Computed values

r²SCAN+rVV10 gives HCl/Ge(100) at a coverage of 0.8 HCl per nm², starting from the clean p(2×2) buckled-dimer surface (1.28 nm² supercell) (remark: this method missed its lab check on level shifts) a ΔV_vac relative to the unmodified surface, referenced to the bulk-like potential in the slab interior of 0.25 eV.